Sc8RhIn3 (space group P6_3mc) was studied in r2SCAN meta-GGA, where its magnetic moment equals 0.00 μB/atom.
MnPd9Ag2 (space group P4/mmm) was studied in r2SCAN meta-GGA, where its log-log slope of magnetic moment versus volume equals 1.24 and its incompressibility K equals 160 GPa.
TiRu5Ga4 (space group P4/mmm) was studied in r2SCAN meta-GGA, where its CIELAB lightness equals 71, its a* value equals -4, its b* coordinate in CIELAB colour space equals -6 and its CIE 1976 a,b chroma equals 7.
Within r2SCAN+rVV10, Ag2AuSnTe4 (space group I-42m) is found to have an unscreened Drude plasma energy of 2.89 eV, a minimum Drude plasma frequency over polarization directions of 2.82 eV, a first (lowest) plasmon energy of 13.20 eV, a solar absorptance of an opaque sample of 67 %, a visible transmittance T_vis at a film thickness of 10 nm of 64 % and a bandwidth of hyperbolic dispersion of 0.00 eV.